Calculated properties

PBEsol predicts that triclinic PdInF₆ (palladium indium fluoride) (No. 2) (-2.4% [100] uniaxial strain) has a volume per atom of 13.8 Å3/atom.
HSE06 gives monoclinic Bi₂Si₂O₇ (No. 12) (-0.5% equibiaxial strain in (001)) a volume per atom of 13.9 Å3/atom.
PBEsol gives ZnN6 (C2) (-1% biaxial strain in the (001) plane) a volume per atom of 13.8 Å3/atom.
SevenNet-l3i5 (machine-learned potential) predicts that Rh4Sb4SeS3 (R3) (+1.5% biaxial strain in the (0001) plane) has a volume per atom of 19.5 Å3/atom.
PBEsol gives V2Pd3Zn (P4/mmm) a volume per atom of 13.7 Å3/atom.
optPBE-vdW gives tetragonal Mg-Ta-Pd-Ir compound Mg₄Ta₂Pd₃Ir₃ (No. 123) a volume per atom of 16.0 Å3/atom.
HSE06 gives Ru7In3 (C2/m) a volume per atom of 15.2 Å3/atom.
r2SCAN predicts that tetragonal In₈P₇Sb (No. 115) has a volume per atom of 26.8 Å3/atom.
r2SCAN predicts that tetragonal Hf-Fe-Ni compound Hf₃Fe₂Ni (No. 139) (I4/mmm configuration, 56% heteroatomic pairs) has a volume per atom of 15.4 Å3/atom.
PBEsol predicts that tetragonal W-Fe-Ni compound WFe₂Ni (No. 123) (+0.8% equibiaxial strain in (001)) has a volume per atom of 11.5 Å3/atom.
PBEsol predicts that monoclinic MoNO₅ (No. 15) (pressurized to 4 GPa) (remark: doubtful) has a volume per atom of 10.1 Å3/atom.
HSE06 gives cubic Fe₈Co₄GaGe₃ (iron cobalt gallium germanide) (No. 215) a volume per atom of 12.2 Å3/atom.